DFT results

Q: What does PBE give for BaAl2P2 (space group P63/mmc)?
A: The isotropic shear modulus μ (Hill approximation) is 39.88 GPa, the Hill-averaged Young's modulus is 97.74 GPa, the elastic stiffness c11 is 110.7 GPa, the elastic stiffness c12 is 32.64 GPa, the elastic stiffness c13 is 31.28 GPa and the elastic stiffness c33 is 122.5 GPa.